Calculated properties

Task: estimate the DFT (PBEsol) result for a Hf-for-Ti substitution in TiN (remark: not checked against measurements).
Answer: isotropic principal value of the elastic dipole (positive if it expands the crystal) 9.3 eV

Q: What does DFT (r2SCAN) give for a Zn atom (bonded to 4 O; 3.82 Å from the defect) at an O vacancy (charge +2; the missing O was bonded to 1 In, 1 Ga and 1 Zn; nearest metals Zn at 2.0 Å, Ga at 2.3 Å, In at 2.5 Å, Ga at 3.1 Å and Ga at 3.3 Å) in InGaZnO4 (amorphous) (remark: not checked against measurements; a learned potential made the glass; without the cell's charged background, about 0.2 eV higher per unit of positive charge; with the core hole its sign may differ)?
A: The initial-state Zn 1s binding-energy shift (relative to its element's mean in the defect-free film) is 0.14 eV and the initial-state Zn 1s binding-energy shift (relative to the same atom without the defect) is -0.01 eV.

Task: estimate the scalar-relativistic r2SCAN result for an isolated Cl⁰–Zr⁰ atom pair (lowest electronic state found, unrestricted calculation).
Answer: expectation value of S² (0.25 Å apart) 0.79, expectation value of S² (0.3 Å apart) 3.75, expectation value of S² (0.35 Å apart) 0.79, expectation value of S² (0.4 Å apart) 0.75, expectation value of S² (0.45 Å apart) 0.75 and expectation value of S² (0.5 Å apart) 0.75

Task: estimate the transition-state theory on rev-vdW-DF2//r2SCAN+rVV10 result for H2 adsorbed on a full inhibitor layer of ethanol (bound by EtOH → C2H5O* + ½ H2; 5.9 per nm²) on pristine Mo(110) (1.54 nm² of surface per supercell) (remark: r2SCAN+rVV10 missed its lab check on layers' densities and losses; the reference surface relaxed to a lower form).
Answer: log10 of the rate constant of molecular desorption in s⁻¹ (150 °C) 12.1, log10 of the rate constant of molecular desorption in s⁻¹ (250 °C) 12.0, log10 of the rate constant of molecular desorption in s⁻¹ (350 °C) 12.0 and log10 of the rate constant of molecular desorption in s⁻¹ (450 °C) 11.9

Task: estimate the optB88-vdW//rev-vdW-DF2 result for BH3 on the (211) surface of iridium (remark: the same calculation in rev-vdW-DF2 missed its lab check on binding energies; some starts fell apart, so it may be short-lived).
Answer: harmonic free energy of adsorption at 10 Pa (200 °C) -1.08 eV, harmonic free energy of adsorption at 10 Pa (300 °C) -0.84 eV and harmonic free energy of adsorption at 10 Pa (400 °C) -0.60 eV

Q: What does hybrid DFT (HSE06) give for an Ag interstitial defect in sinoite (Si2ON2)?
A: The distance from the Ag atom to its nearest neighbour, O (charge +1) is 2.33 Å and the distance from the Ag atom to its nearest neighbour, O (charge -1) is 2.26 Å.

Q: What does harmonic transition-state theory on RPBE//rev-vdW-DF2 give for the elementary step CH3O* + * → HCHO* + H* on Ru(10-15)?
A: The log10 of the forward rate constant in s⁻¹ (200 °C) is 6.8, the log10 of the forward rate constant in s⁻¹ (300 °C) is 7.7, the log10 of the forward rate constant in s⁻¹ (400 °C) is 8.4 and the log10 of the backward rate constant in s⁻¹ (300 °C, per site at unit coverages) is 6.6.

Q: What does HSE06 ΔSCF on r2SCAN+rVV10 geometries give for a Si atom (bonded to 4 C) of gaseous vinyltrimethylsilane (SiMe3(vinyl)) (isolated-molecule calculation)?
A: The core-level Si 2p3/2 binding energy (from the vacuum level, calibrated to one measured line) is 105.76 eV and the core-level Si 2p3/2 binding-energy shift (relative to Si bonded to 4 H in gaseous SiH4) is -1.34 eV.

Task: estimate the ωB97M(2)//PBE0-D3(BJ) result for the gas-phase reaction As(NiPr2)3 → As(NiPr2)2 + NiPr2 (remark: not checked against measurements).
Answer: bond dissociation enthalpy at 298 K 209.7 kJ/mol

Task: estimate the DFT (r2SCAN) result for the asymmetric 46.4° grain boundary (12 -11 5)/(16 -3 -5) (Σ29) in fcc Cu.
Answer: radius of the largest interstitial hole, to the nearest nucleus 1.95 Å

Task: estimate the HSE06 on r2SCAN geometries result for an O atom (bonded to 1 In and 2 Zn; 3.58 Å from the defect) at interstitial H (charge +1; as a hydroxyl; nearest metals Zn at 2.5 Å, In at 2.5 Å, Ga at 2.6 Å, Zn at 2.7 Å and Zn at 3.0 Å) in In-Ga-Zn oxide (amorphous, 5:1:6 metal atomic ratio) (remark: such values missed their lab check; a learned potential made the glass; includes a lasting rearrangement of the glass).
Answer: quadrupole coupling C_Q of ¹⁷O -5.40 MHz

Q: What does harmonic transition-state theory on r2SCAN+rVV10//rev-vdW-DF2 give for the reaction NO* → N* + O* on W(110) (remark: the same calculation in rev-vdW-DF2 missed its lab check on barriers; the saddle has no imaginary mode on a rigid slab; the saddle is mainly another motion than the bond's breaking)?
A: The log10 of the forward rate constant in s⁻¹ (200 °C) is 12.8, the log10 of the forward rate constant in s⁻¹ (300 °C) is 12.8, the log10 of the forward rate constant in s⁻¹ (400 °C) is 12.8 and the log10 of the backward rate constant in s⁻¹ (300 °C, per site at unit coverages) is -19.7.

Task: estimate the optB88-vdW//rev-vdW-DF2 result for the reaction cyclo[CCHCHCHCHCH]* → CHCHCHCHCHC* on Ru/Si-terminated CsCl-type RuSi(110) (remark: the same calculation in rev-vdW-DF2 missed its lab check).
Answer: activation barrier from the adsorbed reactant 1.54 eV

Task: estimate the rev-vdW-DF2//r2SCAN+rVV10 result for the reaction Mo(C6H6)2 → Mo(C6H6)* + C6H6 on amorphous HfO2 film surface with an areal OH density of 6.7/nm² (1.19 nm² of surface per supercell) (remark: r2SCAN+rVV10 missed its lab check on barriers; a lower path may exist; one patch of a glass that a learned potential made; the saddle covers only part of the step; the saddle may be that of another motion).
Answer: activation barrier (from the adsorbed state) 1.61 eV

Task: estimate the RPBE on r2SCAN geometries result for Co diffusing by the vacancy mechanism in TiAl3 (I4/mmm) (Al-substitutional, in a pair with V_Al, rich limits at Δμi = 0 or zero vacancy formation energy, whichever is reached first, without other compounds) (remark: the same calculation in r2SCAN missed its lab check; diffusion in real samples may be far faster).
Answer: activation energy of diffusion with equilibrium vacancies (Ti-rich) 2.66 eV and activation energy of diffusion with equilibrium vacancies (Al-rich) 3.18 eV

Q: What does hybrid DFT (HSE06) give for monoclinic (P21/c) HfO2 with La on 6.25% and Al on 6.25% of cation sites and compensating vacancies on 3.12% of O sites (fully relaxed Hf28La2Al2O62 supercell, one special quasi-random structure) (remark: not checked against measurements)?
A: The shortest edge of the pseudocubic cell is 5.134 Å, the middle edge of the pseudocubic cell is 5.185 Å and the longest edge of the pseudocubic cell is 5.306 Å.

Q: What does ωB97M-V//ωB97X-D3(BJ) give for the reaction GaF2Br(g) → GaF2(g) + Br(g) (remark: not checked against measurements)?
A: The bond dissociation energy at 0 K is 3.46 eV.

Q: What does LDA on r2SCAN+rVV10 geometries give for Fe in place of Ti paired with a vacancy of O at the head-to-tail 90° domain wall on (101) in tetragonal PbTiO3 (charge +1, defect at (0.5, 0.5, 0.5) and (0, 0.5, 0.5) of the non-polar parent's cell, one defect per 89 Å² of wall) (remark: not checked against measurements; the periodic cell distorts the wall's potential step; uncorrected for its images' field, which can attract the wall)?
A: The binding energy to the wall (positive if they attract) is 0.128 eV and the size of its energy difference between the two domains is 0.219 eV.

Q: What does ωB97M-V/SMD//B3LYP-D4 with no outer waters give for [Hf(C6H5O2)(OH)(H2O)5]²⁺(aq) (dodecahedral, singlet, ligand bound by 1 phenolic O and 1 phenolic OH, protonated at coordinated phenolic O; ligand, in any protonation state: catecholate)?
A: The Wiberg bond order from Hf to the ligand's phenolic O is 0.68, the Wiberg bond order from Hf to the ligand's phenolic OH is 0.32, the Wiberg bond order from Hf to hydroxide is 0.86, the lowest Wiberg bond order from Hf to water is 0.30 and the highest Wiberg bond order from Hf to water is 0.36.

Q: What does DFT (PBEsol) give for tetragonal P42/nmc Hf0.5Zr0.5O2 with Ge substituting 6.25% of the cations (Hf15Zr15Ge2O64 SQS supercell, one configuration, matched to the polar phase's (111) plane at -2% biaxial strain, own lowest-energy orientation) (remark: not checked against measurements; the tetragonal cell is distorted, and is tetragonal only on average)?
A: The shortest edge of the pseudocubic cell is 5.049 Å, the middle edge of the pseudocubic cell is 5.055 Å and the longest edge of the pseudocubic cell is 5.200 Å.

Q: What does r2SCAN-D4//ωB97X-D3(BJ) give for gaseous Pt(acac) (name: (acetylacetonato)platinum) (remark: not checked against measurements)?
A: The vertical ionization energy is 7.21 eV, the adiabatic ionization energy is 6.82 eV, the vertical electron affinity is 1.15 eV, the adiabatic electron affinity is 1.33 eV and the anion vertical detachment energy is 1.81 eV.

Task: estimate the transition-state theory on r2SCAN+rVV10 result for the reaction C2F3O2* + H* → CF3COOH at a full inhibitor layer of CF3COOH (bound by CF3COOH + OH* → C2O2F3* + H2O; 3.4 per nm²) on amorphous SiO2 with 4.1 OH per nm² (1.45 nm² cell) (remark: this method missed its lab check on layers' densities and losses; a lower path may exist; one patch of a glass that a learned potential made; the products lie above the transition state; the slab has a lower form).
Answer: Arrhenius activation energy of the forward reaction (250 °C) 0.55 eV, log10 of the prefactor of the forward reaction in s⁻¹ (250 °C) 12.2 and log10 of the rate constant of the forward reaction in s⁻¹ (250 °C) 6.9

Task: estimate the RPBE//r2SCAN+rVV10 result for the reaction Zr(C2H5)2* + F* + C2H6(g) → Zr(C2H5)3* + HF(g) at the added Zr atom (originally bonded to 6 F) on β-ZrF4(100) with one added ZrF4 unit (periodic surface cell, 1.54 nm² in area) (remark: not checked against measurements).
Answer: reaction energy of the ligand's uptake 2.38 eV

Task: estimate the ωB97M-V without VV10//ωB97X-D3(BJ) result for gaseous SnF4(NMe3) (name: tetrafluoro(trimethylamine)tin).
Answer: dipole moment 7.44 D